r2SCAN gives trirutile zinc tantalate (remark: without LO-TO splitting) a highest-frequency Γ mode without LO–TO splitting of 890 cm⁻¹.
r2SCAN gives La2Al4O9 (space group Pbam) (remark: has imaginary modes; without LO-TO splitting) a highest-frequency Γ mode without LO–TO splitting of 962 cm⁻¹.